Q: What does r²SCAN+rVV10 give for the NbSe$_{5}$ (041) surface in Cmcm (top layer Se, then Se, Nb, 2 Se, Se and 2 Se)?
A: The work function is 4.37 eV.

Task: estimate the DFT (r2SCAN) result for the (101) surface of BaLa2FeS5 in I4/mcm (ending in half a plane of S over La).
Answer: work function 4.46 eV